Simulation summary

When a complex of interstitial oxygen and a carbon interstitial in 4H-SiC [#186] is calculated with hybrid DFT (HSE06), the net spin moment (charge +2) is 0 μB, the net spin moment (charge +1) is 1 μB, the net spin moment (charge 0) is 0 μB, the net spin moment (charge -1) is 1 μB and the net spin moment (charge -2) is 0 μB.
We ran r2SCAN+rVV10 with HSE06 band edges on interstitial H in CdMoTeO6 [P-421m] and found that its zero phonon line (hole capture at charge 0) is 3.06 eV, its relaxation energy (hole capture at charge 0) is 1.16 eV, its mean phonon energy (hole capture at charge 0) is 65 meV, its lower bound on the Huang Rhys factor (hole capture at charge 0) is 17.8, its classical barrier to nonradiative capture (hole capture at charge 0) is 0.78 eV and its emission peak if radiative (hole capture at charge 0) is 1.90 eV.
We ran hybrid DFT (HSE06) on the alpha-rhombohedral B(10-14) surface (B termination above B, from the bulk band edges) and found that its ionization potential is 5.43 eV.
When aluminum at the silicon position in cuspidine (Ca4Si2O7F2) (Wyckoff position 4e (0.23, 0.19, 0.63), at the chemical potential limit most favorable to the defect) is calculated with r2SCAN with HSE06 band edges, the formation energy with Fermi level at valence band top (charge 0) is 2.03 eV and the formation energy with Fermi level at valence band top (charge -1) is 3.37 eV.
When the Zn4P6ON12(110) surface [#217] (half a layer of P termination above 2 N, Zn and P2N3, from the bulk band edges) is calculated with DFT (r2SCAN), the ionization potential is 7.21 eV.
We ran hybrid DFT (HSE06) on a complex of a gallium interstitial and beryllium at the gallium position in beta-Ga2O3 [#12] (remark: Be_Ga–Ga_i(+2) has rearranged away from the named sites) and found that its net spin moment (charge +2) is 0 μB.
We ran r2SCAN with HSE06 band edges on aluminum at the beryllium position in Be2SnGeAs4 [#82] (2c site (0, 0.5, 0.25), most favorable growth conditions for this defect) and found that its formation energy with Fermi level in mid gap is 0.42 eV.
We ran DFT (r2SCAN) on Al on In's site next to Mg on In's site in bixbyite In2O3 [Ia-3] and found that its transition level above valence band (0/-1) is 0.39 eV.
When the CdC6O4Cl2·3H2O(011) surface [#15] (O (out of OH) termination above H (out of OH) and Cl) is calculated with r2SCAN+rVV10, the filled surface states above valence top is 0.79 eV and the tensile surface stress averaged over directions is 0.1 N/m.
We ran r2SCAN+U on VWO4 [#65] and found that its net moment is 0.50 μB per atom.
When hafnium at the silicon position in sinoite (Si2ON2) (optimal growth conditions for forming the defect) is calculated with r2SCAN with HSE06 band edges, the formation energy with Fermi level at valence band top (charge +1) is 1.71 eV, the formation energy with Fermi level at valence band top (charge 0) is 2.20 eV, the formation energy with Fermi level at valence band top (charge -1) is 8.02 eV, the formation energy with Fermi level at valence band top (charge -2) is 13.16 eV and the formation energy with Fermi level at valence band top (charge -3) is 20.23 eV.
We ran DFT (r2SCAN) on the (100) surface of B2 MgAu [Pm-3m] (ending in half a plane of Au over Mg) and found that its surface energy is 1.22 J/m².
We ran r2SCAN with HSE06 band edges on ZnSb2O6 [#136] and found that its p type limit above valence band is 1.58 eV and its n type limit below conduction band is -1.44 eV.
When the (110) surface of BaGaAlTe4 [P4/nbm] (ending in half a plane of Ba over Te) is calculated with r2SCAN+rVV10, the tensile surface stress averaged over directions is -0.1 N/m.
When cobalt at the copper position in Cu2CdGeTeSe3 [#8] is calculated with r2SCAN+rVV10 with HSE06 band edges (remark: further charges may be stable), the zero phonon line (hole capture at charge 0) is 0.55 eV, the relaxation energy (hole capture at charge 0) is 0.16 eV, the mean phonon energy (hole capture at charge 0) is 15 meV, the lower bound on the Huang Rhys factor (hole capture at charge 0) is 10.7, the classical barrier to nonradiative capture (hole capture at charge 0) is 0.23 eV and the emission peak if radiative (hole capture at charge 0) is 0.39 eV.
When the YFe2O4(10-17) surface [#166] (O termination above half a layer of Fe and O) is calculated with DFT (r2SCAN), the moment within spheres of topmost atoms (Fe) is 3.53 μB.